{"formula": "Sc-Mn-Rh compound Sc2MnRh3", "sg": "P-3m1, #164", "case": "(10-10) surface plane, film thickness 11.5 Å", "xc": "hybrid DFT (HSE06)", "electronic density of states near the Fermi level (within about 0.2 eV) [states/eV per atom]": 0.293, "spin polarization around the Fermi energy [%]": -14.94, "maximum local spin moment [Bohr magnetons]": 4.312}
{"formula": "Mn-Pt compound MnPt3", "sg": "P6_3/mmc, #194", "xc": "hybrid DFT (HSE06)", "electronic density of states near the Fermi level (within about 0.2 eV) [states/eV per atom]": 0.456, "spin polarization around the Fermi energy [%]": -5.64, "maximum local spin moment [Bohr magnetons]": 4.292, "measured": "MnPt3 (Cu3Au type, Pm-3m): ordered moment 3.6 μB (for Mn, 77 K, atomically ordered)"}
{"formula": "Ti-Nb-Ru compound Ti3Nb2Ru5", "sg": "P2/m, #10", "case": "(110) surface plane, film thickness 11.2 Å", "xc": "HISS", "electronic density of states near the Fermi level (within about 0.2 eV) [states/eV per atom]": 0.393}
{"formula": "CoFe", "sg": "Cmme", "case": "(010) surface, 4.0 Å film", "xc": "DFT-PBEsol", "remark": "doubtful", "electronic density of states near the Fermi level (within about 0.2 eV) [states/eV per atom]": 0.944}